First-principles data

Formula  Case  Functional  Remark  Gibbs energy of the reactant complex relative to the separated reactants (25 °C) [kJ/mol]  Gibbs energy of the first transition state relative to the separated reactants (Ge-O forms and H transfer, 25 °C) [kJ/mol]  Gibbs energy of the intermediate relative to the separated reactants (adduct, 25 °C) [kJ/mol]  Gibbs energy of the second transition state relative to the separated reactants (Ge-O breaks, 25 °C) [kJ/mol]  Gibbs energy of the product complex relative to the separated reactants (25 °C) [kJ/mol]
the aqueous cleavage of the Ge-O bond of Ge(OH)3-OGe(OH)3 (a cluster model of GeO2) by HO2⁻ (keeping its O-O bond)  3 further explicit waters, etchant at 1 mol/L, associative path  PBE0-D3(BJ)/SMD//B3LYP-D4  this method missed its lab check  -25.0  -3.3  -26.5  10.5  -24.3